Crystal; Space group; System; experimental value; Method; Remark; Result
Hf3TiC2Si2; P3m1, No. 156; -; -; r2SCAN meta-GGA; -; cell volume per atom 14.8 Å³/atom
CdSnO3; P21/m; -; CdSnO3 (perovskite): band gap 3.0 eV; HSE06 hybrid DFT; -; computed energy gap 2.44 eV
Y2PdAg; P4/mmm, No. 123; -; -; rev-vdW-DF2; without LO-TO splitting; ω_max(Γ) 173 cm-1
BaMg2N2; P-3m1; at 12 GPa; -; r2SCAN meta-GGA; -; cell volume per atom 14.1 Å³/atom
Ni2Ag3; R-3m; -; -; PET-OMat-S (machine-learned potential); -; K0 122 GPa
SiCl4; I-43m; -; SiCl4 (phase not stated): density 1.9 g/cm³ (solid); HSE06+D3; -; "density 1.540 g/cm3; mean nearest-neighbour distance 2.016 Å"
HfVW2; F-43m, No. 216; -; -; SOGGA; -; "DOS near EF (about ±0.2 eV) 1.183 states/eV per atom; Fermi-surface average of vF 4.890 10⁵ m/s; polarization-averaged intraband plasma energy 7.479 eV; direction-averaged resistivity scaling figure of merit (ρ0λ) 5.046 10⁻¹⁶ Ω m²"
RbKAlF5; Pmmm, No. 47; [010]–[100] shear strain: +3%; -; HSE06+BSE; -; "ground-state direct-exciton binding energy 1.751 eV; lowest bright exciton energy 7.115 eV; BSE refractive index at 589 nm 1.427"
Pt2B3; P6_3/mmc, No. 194; -; -; DFT-LDA; -; DOS near EF (about ±0.2 eV) 0.298 states/eV per atom
Y2ScCu3O6; C2/m, No. 12; -; -; r2SCAN meta-GGA; -; "frequency of the highest optical mode at Γ in the computed cell 687.3 cm-1; ΔH_mix relative to ScCuO2 (R-3m) and YCuO2 (R-3m) 11.88 meV atom⁻¹"
L12 Pt3Ag; Pm-3m; -1% uniaxial strain along [110]; -; PET-OMat-S (machine-learned potential); without LO-TO splitting; ω_max(Γ) 191 cm-1
FePb2; P42/mnm; -; -; SevenNet-0 (machine-learned potential); not the ground state; cell volume per atom 24.0 Å³/atom